{"formula": "Mo (110), bare", "case": "reaction Mo(NtBu)2(NMe2)2 → Mo(NtBu)(NMe2)2* + NtBu* (Mo(NtBu)2(NMe2)2 = bis(tert-butylimido)bis(dimethylamido)molybdenum) at a full inhibitor layer of pyridine (bound by pyridine → C5H4N* + ½ H2; 4.6 per nm²), less one molecule per cell,, 1.54 nm² supercell, gas pressure 10 Pa", "xc": "transition-state theory on rev-vdW-DF2//r2SCAN+rVV10", "remark": "not checked against measurements; from a constrained structure, not a true saddle; its electronic state is in doubt; the final products' energy is unknown; the inhibitors move aside, over an unknown barrier; with estimated vibrations", "common logarithm of the net per-site reaction rate in s⁻¹ at 150 °C, competition from other reactions ignored": -57.0, "common logarithm of the net per-site reaction rate in s⁻¹ at 250 °C, competition from other reactions ignored": -47.3, "common logarithm of the net per-site reaction rate in s⁻¹ at 350 °C, competition from other reactions ignored": -40.7}
{"formula": "c-BN", "case": "point defect Si_N, defect conc. 1E20/cm3, q = +2, 3 unpaired e⁻, excl. free-carrier scattering", "xc": "PBEsol (partly with r2SCAN force constants) + T-matrix and Boltzmann transport", "remark": "the same calculation in r2SCAN missed its lab check on dopants that give free carriers; the defect's scattering is probably a little low; leaves out scattering by the defect's spin or reorientation; from a small supercell, whose images affect the defect strongly", "lattice thermal conductivity κL at 200 K [W m⁻¹ K⁻¹]": 820, "lattice thermal conductivity κL at 400 K [W m⁻¹ K⁻¹]": 328, "lattice thermal conductivity κL at 600 K [W m⁻¹ K⁻¹]": 259}
{"formula": "Pca2_1 Hf0.5Zr0.5O2 (010) slab in vacuum (7 cation layers)", "case": "spontaneous polarization along c, Hf/Zr/Hf/Zr plane sequence, bare slab", "xc": "r2SCAN+rVV10", "remark": "not checked against measurements", "surface formation energy (mean of both faces) [J m⁻²]": 2.31, "excess energy over the monoclinic bulk crystal (space group P21/c) [meV per cation]": 585.5, "bulk energy of the parent phase with respect to monoclinic P21/c bulk [meV per cation]": 38.7, "abs. face-to-face vacuum-level offset [eV]": 0.08}
{"formula": "wurtzite-structure GaN with 16.7% of its cation sites occupied by La", "case": "uniform switching path through layered-hexagonal, (0001) film, ε_biax = +3%, one quasirandom Ga40La8N48 cell", "xc": "LDA", "remark": "not checked against measurements", "barrier height for polarization switching [meV per formula unit]": 353.8, "energy offset of the reversed-polarization state from the starting state, without dopant migration [meV per formula unit]": 5.5, "spontaneous polarisation along c, taken as half the switched charge [μC/cm²]": 110.0}
{"formula": "amorphous In-Ga-Zn-O (In:Ga:Zn = 3:1:2)", "case": "In atom (bonded to 5 O; 3.74 Å from the defect) at an O vacancy holding one H (charge -1; as H on metal; the missing O was bonded to 4 In; nearest metals In at 1.9 Å, In at 2.0 Å, In at 2.3 Å, In at 2.3 Å and Ga at 3.5 Å)", "xc": "LAK on r2SCAN geometries", "remark": "such values missed their lab check, which had only other elements; a learned potential made the glass; metals trap two of the electrons, and in HSE06 such forms are almost never as stable as charge +1", "¹¹⁵In quadrupolar coupling constant C_Q [MHz]": 109}
{"formula": "reaction Ti(Cp)* → Ti* + (Cp)* on Si-terminated C54-TiSi2(111)", "xc": "harmonic transition-state theory on rev-vdW-DF2", "remark": "this method missed its lab check on barriers", "log10 of the forward rate coefficient in s⁻¹ at 200 °C": -11.3, "log10 of the forward rate coefficient in s⁻¹ at 300 °C": -7.1, "log10 of the forward rate coefficient in s⁻¹ at 400 °C": -4.1}
{"formula": "Si0.5Ge0.5(001)-(2×1) at the Si in-plane lattice parameter (ε = −2.0%), otherwise clean", "case": "reaction SiH2* → SiH* + H* (decomposition of an adsorbed fragment; the group's H moves to a surface Ge atom that is bonded to its site) bridging neighbouring atoms of two dimers in one row (Si and Si), 2.36 nm² surface cell", "xc": "r2SCAN+rVV10", "remark": "not checked against measurements; one random arrangement of the alloy; the reference surface relaxed to a lower form", "reaction energy (negative = exothermic) [eV]": 0.50, "ΔEr to the product at the lowest-energy site found [eV]": -0.11}
{"formula": "amorphous Al2O3 with 7.2×10¹⁴ OH/cm²", "case": "reaction Mo(NMe2)4 → Mo(NMe2)3* + NMe2* (with one of the surface's OH pulled off it and onto the Mo in the product's settled form, so that the unit has no bond to the surface; Mo(NMe2)4 = tetrakis(dimethylamido)molybdenum), 1.11 nm² supercell", "xc": "rev-vdW-DF2//r2SCAN+rVV10", "remark": "r2SCAN+rVV10 missed its lab check on barriers; a higher saddle may lie on the way; a lower, reacted state exists; a structure isn't fully relaxed; crowded by its periodic images; one patch of a glass that a learned potential made; other bonds change too; the slab has a lower form", "transition-state energy relative to the adsorbed state [eV]": 1.39}